LaYCu2O2S2 [P4mm, no. 99] by r2SCAN meta-GGA → single-axis rms displacement u_rms (La, 0 K) 0.033 Å, single-axis rms displacement u_rms (Y, 0 K) 0.037 Å, single-axis rms displacement u_rms (Cu, 0 K) 0.059 Å, single-axis rms displacement u_rms (O, 0 K) 0.054 Å, single-axis rms displacement u_rms (S, 0 K) 0.053 Å
Na3PaSn2S6 [C2/m] by r2SCAN meta-GGA → single-axis rms displacement u_rms (Na, 0 K) 0.077 Å, single-axis rms displacement u_rms (Pa, 0 K) 0.031 Å, single-axis rms displacement u_rms (Sn, 0 K) 0.048 Å, single-axis rms displacement u_rms (S, 0 K) 0.058 Å